Computed values

With r²SCAN ΔSCF on r²SCAN+rVV10 geometries, we obtain for a Se atom (bonded to 2 H, and to 2 Mo of the surface) of intact adsorbed H2Se on bare Mo(110) (coverage 0.89 per nm²) (remark: not checked against measurements; at best metastable, as a reacted form is lower) a XPS chemical shift of Se 3d5/2 vs. Se bonded to 2 H in H₂Se(g) (adsorbate-free surface work function added) of -1.60 eV, an initial-state Se 3d5/2 binding energy shift (vs. Se bound to 2 H in gaseous H₂Se, work function of the adsorbate-free surface added) of 2.18 eV and a final-state (FS) term of the Se 3d5/2 CLS (ref. Se bound to 2 H in H₂Se gas, adsorbate-free surface WF added) of -3.78 eV.